Calculated properties

Task: estimate the LAK + Landauer transport result for Ta_Ni at the Σ5(310)[001] STGB in NiAl (CsCl structure) (1.29 solute atoms/nm²) (remark: the same calculation in r2SCAN missed its lab check on pure metals' clean boundaries; may not be converged).
Answer: additional specific resistance due to the solute 0.415 fΩ m², specific resistance 1.01 fΩ m², mean electron reflection probability 50.2 % and conductance per area from the Landauer formula 0.4968 ×10¹⁵ S/m²

Q: What does PBEsol + Landauer transport give for B at the symmetric tilt GB in hcp Ru with boundary plane (10-13) and tilt axis [1-210] (interstitial segregant, 2.25 atoms/nm² of boundary) (remark: the same calculation in r2SCAN missed its lab check on pure metals' clean boundaries; may not be converged)?
A: The additional specific resistance due to the solute is 0.031 fΩ m², the specific resistance is 0.351 fΩ m², the mean electron reflection probability is 38.0 % and the conductance per area from the Landauer formula is 1.083 ×10¹⁵ S/m².

Task: estimate the PBEsol + Landauer transport result for S at the Σ13 (431)[-111] symmetric tilt grain boundary in bcc Mo (interstitial, 0.99 solute atoms per nm²) (remark: the same calculation in r2SCAN missed its lab check on pure metals' clean boundaries; may not be converged).
Answer: additional specific resistance due to the solute 0.051 fΩ m², specific resistance 0.821 fΩ m², mean electron reflection probability 50.2 % and conductance per area from the Landauer formula 0.6116 ×10¹⁵ S/m²

Q: What does LAK + Landauer transport give for S in place of Ti at the (101) twin boundary in C54-phase TiSi2 (1.24 solute atoms per nm², with a the shortest axis and c the longest) (remark: the same calculation in r2SCAN missed its lab check on pure metals' clean boundaries; may not be converged)?
A: The additional specific resistance due to the solute is 0.492 fΩ m², the specific resistance is 1.46 fΩ m², the mean electron reflection probability is 48.5 % and the conductance per area from the Landauer formula is 0.3331 ×10¹⁵ S/m².

Q: What does LAK + Landauer transport give for an B interstitial at the Σ3 (112)[1-10] symmetric tilt grain boundary of CsCl-type RuAl (2.29 solute atoms/nm²) (remark: the same calculation in r2SCAN missed its lab check on pure metals' clean boundaries; may not be converged)?
A: The additional specific resistance due to the solute is 0.114 fΩ m², the specific resistance is 0.811 fΩ m², the mean electron reflection probability is 52.5 % and the conductance per area from the Landauer formula is 0.6478 ×10¹⁵ S/m².

Q: What does r²SCAN + Landauer transport give for Cl substituting for Co at the Σ11 (113)[1-10] symmetric tilt grain boundary in fluorite CoSi2 (1.07 solute atoms per nm²) (remark: this method missed its lab check on pure metals' clean boundaries)?
A: The additional specific resistance due to the solute is 0.24 fΩ m², the specific resistance is 2.21 fΩ m², the mean electron reflection probability is 63.9 % and the conductance per area from the Landauer formula is 0.2893 ×10¹⁵ S/m².

Task: estimate the PBEsol + Landauer transport result for fcc Cu Σ5 (210)[001] symmetric tilt grain boundary with Cl segregant (taking the place of copper atoms, 1.17 solute atoms per square nanometre) (remark: the same calculation in r2SCAN missed its lab check on pure metals' clean boundaries; may not be converged).
Answer: additional specific resistance due to the solute 0.173 fΩ m², specific resistance 0.312 fΩ m², mean electron reflection probability 26.6 % and conductance per area from the Landauer formula 0.8516 ×10¹⁵ S/m²

Q: What does r²SCAN + Landauer transport give for Mg-for-Ni substitution at the (110) twin boundary of MnP-structure NiSi (2.94 solute atoms/nm²) (remark: this method missed its lab check on pure metals' clean boundaries; the solute changed the boundary's structure; may not be converged)?
A: The additional specific resistance due to the solute is 0.070 fΩ m², the specific resistance is 1.24 fΩ m², the mean electron reflection probability is 42.9 % and the conductance per area from the Landauer formula is 0.3450 ×10¹⁵ S/m².

Q: What does r²SCAN + Landauer transport give for fcc Rh Σ5 (310)[001] symmetric tilt grain boundary with Ag segregant (taking the place of rhodium atoms, 4.38 solute atoms per square nanometre) (remark: this method missed its lab check on pure metals' clean boundaries; the solute changed the boundary's structure; may not be converged)?
A: The additional specific resistance due to the solute is 0.067 fΩ m², the specific resistance is 0.592 fΩ m², the mean electron reflection probability is 58.4 % and the conductance per area from the Landauer formula is 0.9858 ×10¹⁵ S/m².

Q: What does PBEsol + Landauer transport give for Zn substituting for Sc at the Σ5 (210)[001] symmetric tilt grain boundary in L12 Al3Sc (0.89 solute atoms/nm²) (remark: the same calculation in r2SCAN missed its lab check on pure metals' clean boundaries; may not be converged)?
A: The additional specific resistance due to the solute is 0.17 fΩ m², the specific resistance is 1.65 fΩ m², the mean electron reflection probability is 48.8 % and the conductance per area from the Landauer formula is 0.2964 ×10¹⁵ S/m².

Q: What does LAK + Landauer transport give for the fcc Ir Σ3(112)[1-10] symmetric tilt GB with B solute (interstitial segregant, 2.76 atoms/nm² of boundary) (remark: the same calculation in r2SCAN missed its lab check on pure metals' clean boundaries; may not be converged)?
A: The additional specific resistance due to the solute is -0.055 fΩ m², the specific resistance is 0.548 fΩ m², the mean electron reflection probability is 51.9 % and the conductance per area from the Landauer formula is 0.9469 ×10¹⁵ S/m².

Q: What does LAK + Landauer transport give for bcc W asymmetric Σ75 (3 -4 0)/(2 -11 10) GB, 52.2° misorientation, with interstitial O (number 2 of 117 candidate sites, most stable first, ranked by a machine-learned force field, solute areal density 0.66 nm⁻²) (remark: the same calculation in r2SCAN missed its lab check on pure metals' clean boundaries)?
A: The additional specific resistance due to the solute is -0.046 fΩ m², the specific resistance is 1.96 fΩ m², the electron reflection coefficient R (mean), (3 -4 0) side incidence is 58.2 %, the electron reflection coefficient R (mean), (2 -11 10) side incidence is 58.0 % and the conductance per area from the Landauer formula is 0.2967 ×10¹⁵ S/m².

Q: What does PBEsol + Landauer transport give for interstitial H at the (112)[1-10] symmetric tilt grain boundary in C11b MoSi2 (4.89 solute atoms/nm²) (remark: the same calculation in r2SCAN missed its lab check on pure metals' clean boundaries; the functionals differ widely on the added resistance; may not be converged; sensitive to the cell, as the crystal has few channels)?
A: The additional specific resistance due to the solute is -3.3 fΩ m², the specific resistance is 10.4 fΩ m², the mean electron reflection probability is 60.2 % and the conductance per area from the Landauer formula is 0.05757 ×10¹⁵ S/m².

Q: What does r²SCAN + Landauer transport give for interstitial O at the asymmetric 31° grain boundary (-5 -3 4)/(-3 2 1) in θ-CuAl2 (site ranked 3 of 88 from the most stable by a learned potential, 0.91 solute atoms per nm²) (remark: this method missed its lab check on pure metals' clean boundaries)?
A: The additional specific resistance due to the solute is 0.080 fΩ m², the specific resistance is 1.08 fΩ m², the electron reflection coefficient R (mean), (-5 -3 4) side incidence is 51.3 %, the electron reflection coefficient R (mean), (-3 2 1) side incidence is 49.8 % and the conductance per area from the Landauer formula is 0.4684 ×10¹⁵ S/m².